Formula & Case & Theory & Remark & Result \\
\hline
hydroxylated α-cristobalite SiO$_{2}$(101) (single silanols, 4.9 OH/nm²) & C atom (bonded to H and 3 C; one of 3 alike) of intact adsorbed La(iPrCp)3, coverage 0.61 × 10¹⁴ cm⁻² & HSE06 ΔSCF on r2SCAN+rVV10 geometries & not checked against measurements & core-level C 1s binding-energy shift (relative to C bonded to H and 3 C in gaseous La(iPrCp)3, a mean over 3 such atoms) -0.45 eV \\
hydroxylated α-Al$_{2}$O$_{3}$ (0001) facet with bridge-bonded OH at a surface concentration of 15.3/nm² & C atom (in C3H8AlO2; bonded to H, O and 2 C) of the adsorbed product of the step O-AlMe(OiPr)* + H2O → O-Al(OH)(OiPr)* + CH4 (earlier: AlMe2(OiPr) monomer binds at O-H and loses Me as CH4), coverage 0.73 × 10¹⁴ cm⁻² & PBEsol ΔSCF on r2SCAN+rVV10 geometries & not checked against measurements; the product may have lower forms & ΔBE(C 1s) vs. C bonded to H, O and 2 C in AlMe2(OiPr)(g) -1.59 eV \\